pristine β-Si3N4(0001), C atom (in C3H8Si; bonded to 3 H and Si; one of 2 alike) of reacted SiMe3Cl (split into C3H8Si (on N and Si), H (on N) and Cl (on Si)), coverage 0.67 per nm² | HSE06 ΔSCF on r2SCAN+rVV10 geometries (remark: its lab check passed, but had no case like this; the surface is metastable, as it has a lower form; other products may be lower) | C 1s XPS peak position on a binding-energy scale zeroed at the adsorbate-free surface's vacuum level and calibrated with one measured line 289.41 eV
monoclinic gallium oxide, titanium substitutional on gallium, octahedral Ga site, charge +1, no free-carrier scattering, 1e20 defects/cm³, averaged over directions | r2SCAN + T-matrix and Boltzmann transport (remark: this method missed its lab check on dopants that give free carriers; the defect's scattering is probably a little low; the change in the bonds probably reaches beyond the atoms calculated) | phonon thermal conductivity at 300 K with defect-induced force-constant changes but no mass difference 17.9 W m-1 K-1
WF6 on the (101) surface of α-cristobalite SiO2 carrying 4.9 F atoms per nm², coverage 0.61 per nm², intact | r2SCAN+rVV10 (remark: not checked against measurements) | electronic adsorption energy ΔE_ads, exothermic negative -0.33 eV
Cu (111), bare, reaction SiH3(NiPr2) → C6H16NSi* + H* (by C-H scission; SiH3(NiPr2) = (diisopropylamino)silane), 0.88 nm² cell | r2SCAN+rVV10 (remark: this method missed its lab check on barriers) | surface reaction barrier starting from the adsorbed state 1.08 eV | apparent barrier (transition state vs. separated reactants) -0.15 eV
ruthenium at the coincidence-lattice interface between the (001) faces of Cu and TiN, one solute atom per 0.83 nm², matched at 13:9 surface cells, rotated by 33.7°, TiN strained by 1.5% and 1.5% | RPBE (remark: the same calculation in r2SCAN missed its lab check; an idealized interface, with no sites tried inside the TiN) | Rice-Wang ΔW_sep per solute, solute retained on the cleaved Cu surface (< 0 embrittling) 1.41 eV
AsH3 adsorption on isolated single-layer h-BN without a substrate, coverage 0.74 per nm², intact | r2SCAN+rVV10 | E_def(surface) 0.00 eV | E_def(adsorbate) 0.00 eV | interaction term of the adsorption energy, with adsorbate and surface in their deformed geometries -0.20 eV | nonlocal vdW term of the adsorption energy -0.12 eV | adsorption ΔZPE 0.02 eV | highest harmonic wavenumber of the adsorbate 2195 cm⁻¹
unsupported (100) nanosheet comprising 8 cationic layers of t-HfO2 (P42/nmc), indexed on a 3.6 × 3.6 × 5.2 Å cell, with 1 NH3 taken up on each face per 37 Å² cell | r2SCAN+rVV10 (remark: not checked against measurements; it may have no barrier to the lower form; only metastable) | effective co-ordination number of cation layer 1, counting inwards from each face and averaging the two 5.9 | effective co-ordination number of cation layer 2, counting inwards from each face and averaging the two 6.9 | effective co-ordination number of cation layer 3, counting inwards from each face and averaging the two 6.4 | effective co-ordination number of cation layer 4, counting inwards from each face and averaging the two 6.6
bare Co(0001), reaction Ru(EtCp)2 → C14H17Ru* + H* (by C-H scission; Ru(EtCp)2 = bis(ethylcyclopentadienyl)ruthenium) at a full inhibitor layer of acetic acid (bound by AcOH → C2H3O2* + ½ H2; 6.8 per nm²), less one molecule per cell,, 1.47 nm² cell | rev-vdW-DF2//r2SCAN+rVV10 (remark: not checked against measurements) | apparent barrier (transition state vs. separated reactants) 0.70 eV | surface reaction barrier starting from the adsorbed state 1.55 eV | inhibitor-induced shift in transition-state energy (inhibited minus uninhibited surface, each at its best site) 1.08 eV | reaction energy from the separated reactants to the adsorbed products 0.50 eV
amorphous-phase InGaZnO4, O atom (neighbours Ga at 1.88 Å (which has 4 O), Zn at 2.02 Å (3 O), Zn at 2.06 Å (5 O), In at 2.34 Å (3 O); 2.62 Å from the defect) at an O vacancy (charge 0; the missing O was bonded to 1 In, 1 Ga and 1 Zn; nearest metals In at 1.6 Å, Ga at 1.6 Å, Zn at 2.7 Å, Zn at 3.1 Å and Ga at 3.4 Å) | r2SCAN with a full core hole (remark: such values missed their lab check; a learned potential made the glass) | O K-edge onset energy relative to that of the same atom in the defect-free cell 0.31 eV | O K-edge XAS centroid shift vs. the same atom in the defect-free structure -0.26 eV
gas-phase ion-pair formation e⁻ + 2-C4F6 → CF3CC⁻ + CF3⁺ + e⁻, parent molecule: hexafluoro-2-butyne | PBE0-D3(BJ)//ωB97X-D3(BJ) (remark: not checked against measurements) | thermochemical threshold at 0 K 10.41 eV
transition state of the gas-phase reaction Ru(C2H5)Cp(CO)2 + C6H5OH → Ru(OC6H5)(C2H5)(CO)2 + CpH, singlet path; second reactant: a molecular model of a phenolic hydroxyl; surface modeled: an oxidised carbon mask, or a resist | ωB97X-D3(BJ) | magnitude of ν_imag 1034 cm⁻¹ | total Hirshfeld charge of the reactant 1 fragment 0.12 e
rutile-phase TiO2, (110) film clamped to the lattice of SnO2, space group Ima2, the ideal rutile cell's axes a ≤ b, single domain at 0 K and fixed strain | r2SCAN+rVV10 with PBEsol's Born charges and ε∞ (remark: this method missed its lab check; the cell is polar, so this may be a frozen ferroelectric's response; undoped rutile TiO2 comes out much too soft) | static relative permittivity ε_r (lowest principal value) 43.8 | principal static dielectric constant ε_2 (ε_1 ≤ ε_2 ≤ ε_3) 88.5 | largest principal static dielectric constant 119
hydrolytic cleavage by liquid water of the Si–N bond in Si(OSiH3)(NH2)2-NHSiH3 (a molecular model of SiO_xN_y), 3 further explicit waters, in pure water, associative path | PBE0-D3(BJ)/SMD//B3LYP-D4 (remark: this method missed its lab check; the change with temperature is unreliable; ωB97M-V's Si-N barriers are far below those from measured etch rates) | log₁₀(k_TST/s⁻¹) per bond (pure H₂O, 80 °C) 0.4 | log₁₀(k_TST/s⁻¹) per bond (pure H₂O, 160 °C) 1.0
(0001)-oriented wurtzite Al0.75Sc0.25N between shorted (111)-oriented chromium electrodes, 8 cation planes thick, ordered alloy with zigzag chains of the rarer cation, bcc Cr strained to fit the film, abrupt single-domain model, planes counted from the interface that the polarization points away from | r2SCAN+rVV10 (remark: not checked against measurements; the electrode is strained by up to 7.1%; an electrode reconstructed) | out-of-plane polar offset Δz(cation–anion) at cation plane 1 0.51 Å | out-of-plane polar offset Δz(cation–anion) at cation plane 2 0.54 Å | out-of-plane polar offset Δz(cation–anion) at cation plane 3 0.55 Å | out-of-plane polar offset Δz(cation–anion) at cation plane 4 0.55 Å | out-of-plane polar offset Δz(cation–anion) at cation plane 5 0.54 Å | out-of-plane polar offset Δz(cation–anion) at cation plane 6 0.54 Å
abstraction reaction MoO2I2 + CH3 → MoO2I + CH3I in the gas phase | PBE0-D3(BJ)//ωB97X-D3(BJ) (remark: the same calculation in ωB97M-V missed its lab check on activation energies; the saddle lies below the separated products; part of the path wasn't followed, so the barrier may be higher) | transition-state enthalpy at 298 K (relative to the separated reactants, doublet path) 8.9 kJ/mol
the reaction SiHBr* → SiH* + Br* on Si-terminated TaSi2(10-12) | harmonic transition-state theory on r2SCAN+rVV10//rev-vdW-DF2 (remark: the same calculation in rev-vdW-DF2 missed its lab check on barriers) | common logarithm of the rate constant of the back reaction in s⁻¹ per site, at 300 °C and unit coverages 3.3
gas-phase DEA pathway from Rh(NH2)2 to the fragment anion NH2⁻ and its neutral counterpart Rh(NH2) | PBE0-D3(BJ)//ωB97X-D3(BJ) (remark: not checked against measurements) | thermochemical threshold at 0 K 2.29 eV
N-for-O substitution at the (010)-plane 180° ferroelectric domain wall in o-phase (Pca2_1) Hf0.5Zr0.5O2, with the tetragonal pattern kept and the polar layers in register, cations ordered in planes that alternate along c, at -2% biaxial strain across the polar axis, charge -1, defect at (0.25, 0.75, 0.25) of the non-polar parent's cell, 3-fold O site, one defect per 53 Å² of wall | PBEsol on r2SCAN+rVV10 geometries (remark: not checked against measurements; the periodic cell distorts the wall's potential step; uncorrected for its images' field, which can attract the wall) | magnitude of the defect energy difference between the two domains 0.071 eV
gaseous InMe2(NEt2), name: (diethylamido)dimethylindium | ωB97X-D3(BJ) | zero-point energy correction 5.724 eV
the reaction Ti(CH3CH(CH3)O)4* → Ti(CH3CH(CH3)O)3(CH3C(CH3)O)* + H* on Al-terminated γ-TiAl(110) | r2SCAN+rVV10//rev-vdW-DF2 (remark: this method puts whole depositions too far uphill; the slab's lower magnetic state isn't used) | energy of reaction with all species adsorbed separately 0.29 eV
Ne–Ne pair (neutral atoms, isolated), lowest electronic state found, head-on collision, by centre-of-mass energy | scalar-relativistic PBE0 (remark: the same calculation in r2SCAN missed its lab check on noble gases' repulsion below 80 eV) | minimum interatomic separation R_min in a collision at 1000 eV 0.3077 Å | minimum interatomic separation R_min in a collision at 3000 eV 0.1762 Å
gas-phase dissociative ionization e⁻ + BMeBr → BBr⁺ + CH3 + 2 e⁻ | r2SCAN-D4//ωB97X-D3(BJ) (remark: not checked against measurements) | thermochemical threshold at 0 K 12.36 eV
gas-phase dissociative ionization e⁻ + RuMeF3 → RuMeF2⁺ + F + 2 e⁻ | B2GP-PLYP-D3(BJ)//ωB97X-D3(BJ) (remark: not checked against measurements; a ground state's spin is unsure) | thermochemical threshold at 0 K 12.83 eV
gaseous MoH4, name: molybdenum tetrahydride | binary-encounter-Bethe (BEB) theory on Hartree-Fock orbitals with an ωB97M-V threshold (remark: not checked against measurements; Hartree-Fock's electronic state may differ from DFT's) | σ_ion (total, electron impact, 10 eV) 0.0630 Å² | σ_ion (total, electron impact, 12 eV) 0.283 Å² | σ_ion (total, electron impact, 15 eV) 1.42 Å² | σ_ion (total, electron impact, 20 eV) 3.38 Å² | σ_ion (total, electron impact, 30 eV) 5.62 Å² | σ_ion (total, electron impact, 50 eV) 6.98 Å²
In-Zn-O in the amorphous phase (In:Zn at. ratio 1:2), O atom (bonded to 2 In and 2 Zn; 3.00 Å from the defect) at an O vacancy (charge +2; the missing O was bonded to 3 In and 2 Zn; nearest metals Zn at 2.2 Å, In at 2.4 Å, In at 2.4 Å, Zn at 2.4 Å and In at 2.6 Å) | HSE06 on r2SCAN geometries (remark: such values missed their lab check; a learned potential made the glass) | C_Q(¹⁷O) 1.80 MHz
the aqueous equilibrium [Pd(H2O)4]²⁺ + C3H3N2⁻ ⇌ [Pd(C3H4N2)(OH)(H2O)2]⁺ + H2O, ligand, in any protonation state: imidazole | LC-ωPBE-D3(BJ)/SMD//B3LYP-D4 with no outer waters (remark: the same calculation in ωB97M-V/SMD missed its lab check; the method's mean absolute error on like measurements is 8.8 log units) | base-10 logarithm of the binding constant K at 25 °C 33.2
combined attack of HF and H3O⁺ on an AlF2(H2O)-OAl(OH)2(H2O) cluster representing Al2O3 with Al–O bond rupture in aqueous medium, 3 further explicit waters, etchant at 1 mol/L, its parts already together, a path on which the metal first binds the new group | r2SCAN-D4/SMD//B3LYP-D4 (remark: this method missed its lab check; includes the metal's uptake of water; the metal may hold too few waters; forms with a further bridge, which can be much lower, were left out) | Gibbs free energy of the reactant complex relative to the separated reactants at 25 °C -49.9 kJ/mol | Gibbs energy of activation Δ‡G for TS1 measured from the isolated reactants (formation of the Al-F bond, 25 °C) -9.8 kJ/mol | relative free energy of the pre-cleavage intermediate carrying a new non-aqua ligand on the metal (25 °C, sum of isolated reactants set to zero) -70.8 kJ/mol | G_rel(TS2) at 25 °C (Al–O bond rupture, isolated reactants = 0) -37.8 kJ/mol | Gibbs free energy of the product complex relative to the separated reactants at 25 °C -47.8 kJ/mol
dissociation of adsorbed Mo(NH2)Cl2 into adsorbed Mo(NH)Cl2 and H on Mo/N-terminated β-Mo2N(001) | optB88-vdW//rev-vdW-DF2 (remark: this method puts whole depositions too far uphill) | energy of reaction with all species adsorbed separately 0.14 eV
the gas-phase reaction BCl2(NEtMe) → BCl(NEtMe) + Cl | a collision-limit estimate on r2SCAN-D4//PBE0-D3(BJ) (remark: not checked against measurements) | upper-limit estimate of log10(k_∞ / s⁻¹) at T = 200 °C -36.3 | upper-limit estimate of log10(k_∞ / s⁻¹) at T = 300 °C -26.9 | upper-limit estimate of log10(k_∞ / s⁻¹) at T = 400 °C -20.4
substitutional Cl on the Al sublattice at the Σ3 (112)/[1-10] STGB in L1_2 Al3Sc, one solute atom per 1.64 nm² | RPBE (remark: not checked against measurements; the cut leaves faces that lie above the crystal's plain ones) | Rice-Wang change in cleavage work per impurity atom (negative when embrittling), impurity left in place on cleavage -2.38 eV
Si2H6 adsorbed on the Co/Si-terminated CoSi(100) surface | r2SCAN+rVV10//rev-vdW-DF2 (remark: the same calculation in rev-vdW-DF2 missed its lab check; some starts fell apart, so it may be short-lived; the slab's lower magnetic state isn't used) | adsorbate binding energy (negative = attractive) -2.67 eV | formation energy with SiH4(g) and H2(g) as reference states -2.54 eV
CCH(O)CH2CHCHCH ring adsorbed on Ru(10-11) | r2SCAN+rVV10//rev-vdW-DF2 (remark: the same calculation in rev-vdW-DF2 missed its lab check) | reaction energy to form it from the gases H2O, CH4 and H2 5.28 eV